{"formula": "RhCo7", "sg": "P-6m2", "case": "Ru substituting for Co (site 2 of 3), 1 in 21", "xc": "DFT (PBEsol)", "average DOS within approximately ±0.4 eV of the Fermi level [states/eV per atom]": 1.176, "spin polarisation near the Fermi level [%]": -17.06, "total spin magnetic moment of the cell [μ_B]": 32.16, "largest atomic spin magnetic moment [μ_B]": 1.720}
{"formula": "ScTi3In3", "sg": "P6_3/m, no. 176", "case": "(0001) facet, film 4.7 angstroms in thickness", "xc": "PET-MAD-S 1.6 (machine-learned potential)", "specific surface energy [J m⁻²]": 1.23}
{"formula": "Fe2CrMn", "sg": "Immm", "xc": "r2SCAN meta-GGA", "remark": "doubtful", "longitudinal sound velocity vl (polycrystalline) [km s⁻¹]": 4.393, "S-wave velocity of the polycrystalline material [km s⁻¹]": 2.178, "Debye temperature from elastic wave velocities [K]": 315.7}
{"formula": "Ba3NbTi2O9", "sg": "P-3m1, no. 164", "case": "neutral vacancy on the oxygen sublattice (next to 1 Nb and 1 Ti), 30 atoms per supercell, pure elements as reference", "xc": "DFT (PBEsol)", "energy of formation [eV]": 6.09}
{"formula": "TlHfS2F", "sg": "P2_1/m, no. 11", "case": "(010) facet, film 7.3 angstroms in thickness", "xc": "HSE06 hybrid DFT", "calculated Eg^dir [eV]": 3.388}
{"formula": "TaSn3S4Se4", "sg": "Pm, no. 6", "xc": "HISS", "calculated band gap [eV]": 0.00}
{"formula": "Rh3Ni", "sg": "Pm-3m", "case": "Pt substituting for Ni, 1 in 8", "xc": "HSE12s", "remark": "doubtful", "total spin magnetic moment of the cell [μ_B]": 40.94}
{"formula": "monoclinic tantalum(IV) telluride", "sg": "C2/m, no. 12", "case": "bismuth-on-tellurium substitution (site 3 of 3), 1/18 substitution", "xc": "HSE06+D3(BJ)", "ΔE_sub [eV]": 1.28}
{"formula": "Pd9Cu2Bi", "sg": "P4/mmm, no. 123", "case": "gold-on-palladium substitution (site 2 of 4), 1/18 substitution", "xc": "SevenNet-0 (machine-learned potential)", "ΔE_sub [eV]": -0.13}
{"formula": "Zn6S5Se", "sg": "P31m, no. 157", "case": "neutral vacancy on the zinc sublattice (site 2 of 3), 36 atoms per supercell, pure elements as reference", "xc": "DFT (PBEsol)", "remark": "doubtful", "energy of formation [eV]": 3.84}
{"formula": "TiVWSi6", "sg": "P2", "case": "neutral W vacancy, 36-atom cell", "xc": "r2SCAN meta-GGA", "average DOS within approximately ±0.4 eV of the Fermi level [states/eV per atom]": 0.333}
{"formula": "2H-CrS2", "sg": "P63/mmc", "case": "neutral S vacancy, 24-atom cell", "xc": "TPSS", "remark": "doubtful", "calculated ε(lowest unoccupied) − ε(highest occupied) [eV]": 0.000}
{"formula": "Y3IrNi2Al3", "sg": "P31m", "case": "neutral Ni-on-Y antisite, 27-atom cell", "xc": "r2SCAN meta-GGA", "average nearest-neighbor outward relaxation at the defect site [Å]": -0.141, "displacement d_max of the most displaced host atom [Å]": 0.547}
{"formula": "YGaSe2", "sg": "R-3m", "case": "(11-20) surface, 8.1 Å film", "xc": "DFT (PBEsol)", "calculated Eg^dir [eV]": 1.250}
{"formula": "Sn8Si7C", "sg": "P1", "case": "Co substituting for Si (site 7 of 7), 1 in 14", "xc": "r²SCAN+SOC", "average DOS within approximately ±0.4 eV of the Fermi level [states/eV per atom]": 0.216}
{"formula": "TlCrVI6", "sg": "P312", "case": "(11-20) surface, 3.5 Å film", "xc": "HSE06 hybrid DFT", "largest atomic spin magnetic moment [μ_B]": 3.735}